First-principles data

LAK on r2SCAN geometries run on a-InGaO (In:Ga = 3:1), O atom (bonded to 2 In and 1 Ga; 2.66 Å from the defect) at an O vacancy holding two H (charge +2; as one H on metal and a hydroxyl; the missing O was bonded to 2 In and 2 Ga; nearest metals Ga at 2.0 Å, In at 2.2 Å, Ga at 2.2 Å, In at 2.7 Å and Ga at 3.4 Å) (remark: such values missed their lab check; a learned potential made the glass) finished: quadrupole coupling C_Q of ¹⁷O = 3.76 MHz
LAK on r2SCAN geometries run on low-density non-crystalline InGaZnO4 (mass density 5.24 g/cm³), O atom (bonded to 1 Ga and 3 Zn; 2.78 Å from the defect) at an O vacancy (charge 0; the missing O was bonded to 1 Ga and 2 Zn; nearest metals Ga at 1.6 Å, Zn at 1.7 Å, Zn at 2.1 Å, Zn at 2.9 Å and Ga at 3.0 Å) (remark: such values missed their lab check; a learned potential made the glass; includes a lasting rearrangement of the glass) finished: quadrupole coupling C_Q of ¹⁷O = 3.21 MHz
r2SCAN run on amorphous Ga2O3 (a-Ga2O3), O atom (of a hydroxyl; neighbours Ga at 1.88 Å (which has 4 O), Ga at 2.08 Å (5 O); H at 0.977 Å; 0.98 Å from the defect) at interstitial H (charge +1; as a hydroxyl; nearest metals Ga at 2.4 Å, Ga at 2.5 Å, Ga at 2.5 Å, Ga at 2.7 Å and Ga at 2.8 Å) (remark: such values missed their lab check; a learned potential made the glass) finished: quadrupole coupling C_Q of ¹⁷O = 6.30 MHz, field-gradient asymmetry η = 0.63
LAK on r2SCAN geometries run on non-crystalline In–Ga–Zn oxide with [In]:[Ga]:[Zn] = 3:1:2, O atom (bonded to 1 Ga and 3 Zn at 1.91 to 2.02 Å), defect-free quenched configuration #1 (remark: such values missed their lab check; a learned potential made the glass) finished: quadrupole coupling C_Q of ¹⁷O = -1.86 MHz
HSE06 on r2SCAN geometries run on non-crystalline In–Ga–Zn oxide with [In]:[Ga]:[Zn] = 5:1:6, O atom (bonded to 4 In; 3.06 Å from the defect) at an O vacancy holding two H (charge +2; as one H on metal and a hydroxyl; the missing O was bonded to 3 In; nearest metals In at 2.0 Å, In at 2.3 Å, In at 2.6 Å, In at 2.9 Å and In at 3.3 Å) (remark: such values missed their lab check; a learned potential made the glass) finished: quadrupole coupling C_Q of ¹⁷O = -1.75 MHz
HSE06 on r2SCAN geometries run on non-crystalline In–Ga–Zn oxide with [In]:[Ga]:[Zn] = 3:1:1, O atom (neighbours Zn at 1.99 Å (which has 4 O), In at 2.12 Å (6 O), In at 2.16 Å (5 O), In at 2.34 Å (5 O); 2.47 Å from the defect) at interstitial H (charge -1; as H on metal; nearest metals In at 1.9 Å, In at 2.1 Å, In at 2.9 Å, In at 3.2 Å and In at 3.7 Å) (remark: such values missed their lab check; a learned potential made the glass; usually not the lowest form at this charge; includes a lasting rearrangement of the glass) finished: quadrupole coupling C_Q of ¹⁷O = 4.71 MHz, field-gradient asymmetry η = 0.06
HSE06 on r2SCAN geometries run on amorphous In-Ga-Zn oxide (In:Ga:Zn = 2:1:1), O atom (bonded to 2 In, 1 Ga and 1 Zn; 3.92 Å from the defect) at an O vacancy (charge +2; the missing O was bonded to 2 In and 1 Zn; nearest metals In at 2.5 Å, In at 2.5 Å, Zn at 2.6 Å, Ga at 2.7 Å and Ga at 3.4 Å) (remark: such values missed their lab check; a learned potential made the glass) finished: quadrupole coupling C_Q of ¹⁷O = -1.57 MHz
LAK on r2SCAN geometries run on amorphous In-Zn oxide (In:Zn = 1:5), O atom (bonded to 2 In and 1 Zn; to 2 In and 2 Zn without the defect; 1.91 Å from the defect) at an O vacancy holding two H (charge +2; as one H on metal and a hydroxyl; the missing O was bonded to 3 In; nearest metals In at 2.1 Å, In at 2.2 Å, In at 2.9 Å, Zn at 3.5 Å and In at 3.6 Å) (remark: such values missed their lab check; a learned potential made the glass) finished: quadrupole coupling C_Q of ¹⁷O = -5.11 MHz
HSE06 on r2SCAN geometries run on a-InZnO (In:Zn = 1:3), O atom (bonded to 2 In and 2 Zn; 3.14 Å from the defect) at an O vacancy holding one H (charge -1; as H on metal; the missing O was bonded to 1 In and 3 Zn; nearest metals Zn at 1.9 Å, Zn at 2.0 Å, Zn at 2.1 Å, In at 2.1 Å and Zn at 3.0 Å) (remark: such values missed their lab check; a learned potential made the glass; it may ionize in a larger cell; metals trap two of the electrons, and in HSE06 such forms are almost never as stable as charge +1; the sign means little, as η is near 1) finished: quadrupole coupling C_Q of ¹⁷O = 3.74 MHz
LAK on r2SCAN geometries run on amorphous In-Ga-Zn oxide (In:Ga:Zn = 10:1:1), O atom (bonded to 3 In; 2.62 Å from the defect) at an O vacancy holding one H (charge +1; as H on metal; the missing O was bonded to 4 In; nearest metals In at 2.1 Å, In at 2.2 Å, In at 2.3 Å, In at 2.6 Å and In at 3.5 Å) (remark: such values missed their lab check; a learned potential made the glass) finished: quadrupole coupling C_Q of ¹⁷O = 4.62 MHz
HSE06 on r2SCAN geometries run on amorphous In-Ga-Zn oxide (In:Ga:Zn = 1:3:2), O atom (bonded to 3 Ga and 1 Zn; 3.50 Å from the defect) at interstitial H (charge -1; as H on metal; nearest metals In at 1.8 Å, Ga at 2.7 Å, Ga at 2.7 Å, Zn at 2.8 Å and Zn at 2.9 Å) (remark: such values missed their lab check; a learned potential made the glass; usually not the lowest form at this charge) finished: quadrupole coupling C_Q of ¹⁷O = -2.57 MHz
LAK on r2SCAN geometries run on a-InGaO (In:Ga = 1:2), O atom (bonded to 2 In and 1 Ga; 3.59 Å from the defect) at interstitial H (charge -1; as H on metal; nearest metals In at 1.8 Å, In at 2.0 Å, Ga at 2.8 Å, In at 3.0 Å and In at 3.6 Å) (remark: such values missed their lab check; a learned potential made the glass; usually not the lowest form at this charge; includes a lasting rearrangement of the glass) finished: quadrupole coupling C_Q of ¹⁷O = 4.56 MHz
LAK on r2SCAN geometries run on a-InZnO (In:Zn = 5:1), O atom (bonded to 4 In at 2.10 to 2.38 Å), defect-free quenched configuration #1 (remark: such values missed their lab check; a learned potential made the glass) finished: quadrupole coupling C_Q of ¹⁷O = 2.04 MHz
HSE06 on r2SCAN geometries run on amorphous In-Zn oxide (In:Zn = 2:1), O atom (bonded to 3 In and 1 Zn; 3.05 Å from the defect) at an O vacancy holding one H (charge -1; as H on metal; the missing O was bonded to 3 In and 1 Zn; nearest metals Zn at 1.8 Å, In at 1.8 Å, In at 2.2 Å, Zn at 2.9 Å and In at 3.2 Å) (remark: such values missed their lab check; a learned potential made the glass; it may ionize in a larger cell; metals trap two of the electrons, and in HSE06 such forms are almost never as stable as charge +1; the sign means little, as η is near 1) finished: quadrupole coupling C_Q of ¹⁷O = 2.15 MHz
LAK on r2SCAN geometries run on non-crystalline In–Ga–Zn oxide with [In]:[Ga]:[Zn] = 4:2:3, O atom (bonded to 1 In and 2 Ga; 2.92 Å from the defect) at interstitial H (charge +1; as a hydroxyl; nearest metals Zn at 2.5 Å, In at 2.6 Å, Ga at 2.6 Å, In at 3.3 Å and Ga at 3.4 Å) (remark: such values missed their lab check; a learned potential made the glass; includes a lasting rearrangement of the glass) finished: quadrupole coupling C_Q of ¹⁷O = 4.54 MHz
r2SCAN run on non-crystalline In–Ga–Zn oxide with [In]:[Ga]:[Zn] = 2:2:1, O atom (bonded to 2 In, 1 Ga and 1 Zn at 1.96 to 2.25 Å), defect-free quenched configuration #3 (remark: such values missed their lab check; a learned potential made the glass) finished: quadrupole coupling C_Q of ¹⁷O = 3.61 MHz, field-gradient asymmetry η = 0.28
r2SCAN run on amorphous Ga-Zn oxide (Ga:Zn = 2:1), O atom (bonded to 2 Ga and 1 Zn; 3.86 Å from the defect) at interstitial H (charge +1; as a hydroxyl; nearest metals Zn at 2.3 Å, Ga at 2.4 Å, Zn at 2.6 Å, Zn at 2.8 Å and Ga at 3.1 Å) (remark: such values missed their lab check; a learned potential made the glass) finished: quadrupole coupling C_Q of ¹⁷O = 4.64 MHz, field-gradient asymmetry η = 0.60
LAK on r2SCAN geometries run on amorphous In-Ga-Zn oxide (In:Ga:Zn = 2:1:3), O atom (bonded to 1 In, 1 Ga and 2 Zn at 1.90 to 2.38 Å), defect-free, quenched sample 2 (remark: such values missed their lab check; a learned potential made the glass) finished: quadrupole coupling C_Q of ¹⁷O = -2.82 MHz
HSE06 on r2SCAN geometries run on non-crystalline In–Ga–Zn oxide with [In]:[Ga]:[Zn] = 2:3:1, O atom (bonded to 2 In, 1 Ga and 1 Zn at 1.88 to 2.28 Å), defect-free quenched configuration #2 (remark: such values missed their lab check; a learned potential made the glass) finished: quadrupole coupling C_Q of ¹⁷O = -3.07 MHz
LAK on r2SCAN geometries run on amorphous Ga-Zn oxide (Ga:Zn = 1:2), O atom (bonded to 1 Ga and 2 Zn; 1.97 Å from the defect) at interstitial H (charge +1; as a hydroxyl; nearest metals Zn at 2.3 Å, Zn at 2.4 Å, Ga at 2.5 Å, Zn at 2.5 Å and Zn at 2.6 Å) (remark: such values missed their lab check; a learned potential made the glass) finished: quadrupole coupling C_Q of ¹⁷O = 4.52 MHz
r2SCAN run on non-crystalline In–Ga–Zn oxide with [In]:[Ga]:[Zn] = 1:2:1, O atom (bonded to 2 In and 1 Ga; 3.58 Å from the defect) at an O vacancy (charge 0; the missing O was bonded to 1 In and 2 Ga; nearest metals In at 1.6 Å, Ga at 1.7 Å, Ga at 2.1 Å, Ga at 3.5 Å and Ga at 3.7 Å) (remark: such values missed their lab check; a learned potential made the glass) finished: quadrupole coupling C_Q of ¹⁷O = 5.17 MHz, field-gradient asymmetry η = 0.40
r2SCAN run on amorphous In-Ga-Zn oxide (In:Ga:Zn = 3:2:1), O atom (bonded to 1 In and 2 Ga; 3.61 Å from the defect) at interstitial H (charge +1; as a hydroxyl; nearest metals Zn at 2.4 Å, Ga at 2.5 Å, In at 2.6 Å, In at 2.9 Å and Ga at 3.0 Å) (remark: such values missed their lab check; a learned potential made the glass) finished: quadrupole coupling C_Q of ¹⁷O = 3.64 MHz, field-gradient asymmetry η = 0.30
r2SCAN run on amorphous In2O3 (a-In2O3), O atom (bonded to 4 In; 3.37 Å from the defect) at interstitial H (charge +1; as a hydroxyl; nearest metals In at 2.5 Å, In at 2.6 Å, In at 2.9 Å, In at 3.1 Å and In at 3.3 Å) (remark: such values missed their lab check; a learned potential made the glass; the structure isn't a minimum in HSE06) finished: quadrupole coupling C_Q of ¹⁷O = 1.48 MHz, field-gradient asymmetry η = 0.85
LAK on r2SCAN geometries run on amorphous In-Ga-Zn oxide (In:Ga:Zn = 1:1:4), O atom (bonded to 2 In and 2 Zn; 2.52 Å from the defect) at an O vacancy (charge +2; the missing O was bonded to 2 In, 1 Ga and 1 Zn; nearest metals In at 1.9 Å, Zn at 2.0 Å, Ga at 2.4 Å, In at 2.6 Å and Zn at 3.2 Å) (remark: such values missed their lab check; a learned potential made the glass) finished: quadrupole coupling C_Q of ¹⁷O = 2.55 MHz
HSE06 on r2SCAN geometries run on amorphous In-Ga-Zn oxide (In:Ga:Zn = 5:1:3), O atom (bonded to 2 In and 2 Zn at 1.99 to 2.17 Å), defect-free, quenched sample 1 (remark: such values missed their lab check; a learned potential made the glass) finished: quadrupole coupling C_Q of ¹⁷O = -4.30 MHz
HSE06 on r2SCAN geometries run on non-crystalline In–Ga–Zn oxide with [In]:[Ga]:[Zn] = 4:1:1, O atom (bonded to 2 In, 1 Ga and 1 Zn; 2.94 Å from the defect) at an O vacancy (charge 0; the missing O was bonded to 2 In, 1 Ga and 1 Zn; nearest metals Ga at 1.3 Å, In at 2.0 Å, In at 2.4 Å, Zn at 2.5 Å and In at 3.5 Å) (remark: such values missed their lab check; a learned potential made the glass) finished: quadrupole coupling C_Q of ¹⁷O = 1.65 MHz
HSE06 on r2SCAN geometries run on a-InGaO (In:Ga = 1:1), O atom (bonded to 4 In and 1 Ga; 3.11 Å from the defect) at an O vacancy holding one H (charge -1; as H on metal; the missing O was bonded to 4 In; nearest metals In at 2.1 Å, In at 2.3 Å, In at 2.3 Å, In at 2.6 Å and Ga at 3.1 Å) (remark: such values missed their lab check; a learned potential made the glass; it may ionize in a larger cell; metals trap two of the electrons, and in HSE06 such forms are almost never as stable as charge +1; the sign means little, as η is near 1) finished: quadrupole coupling C_Q of ¹⁷O = -1.84 MHz